Calculated properties

| formula | symmetry | functional | result |
|---|---|---|---|
| Li6CuO4 | P42/nmc, no. 137 | r2SCAN | local magnetic moment on Cu 0.64 μB; local magnetic moment on O 0.08 μB |
| NiRh4ZnAl2 | P4/mmm, no. 123 | r2SCAN | ρλ figure of merit along the worst transport axis 19.0 ×10⁻¹⁶ Ω m²; spin polarisation of the current 45 % |
| Zn2Te2O7 | P1, no. 1 | r2SCAN | mean Zn Bader volume 10.0 Å^3; mean Te Bader volume 14.1 Å^3; mean O Bader volume 14.2 Å^3 |
| KLiB2Br8 | R-3 | r2SCAN+rVV10 | hole effective mass in the ab plane 5.6 m0; hole effective mass along [001] 3.5 m0 |